orthorhombic InGaP₂ (space group #65), 3:3 superlattice | HSE06 | mean distance from Ga to its 4 nearest neighbours 2.393 Å